Simulation summary

crystal  space group  system  method  calculated energy gap [eV]
GaAl2PAs2  P3m1, no. 156  +1% [0001] uniaxial strain  GW (G0W0@LDA)  1.50
Mn3Pt3SbP2  P-6, no. 174  -  r2SCAN  0.00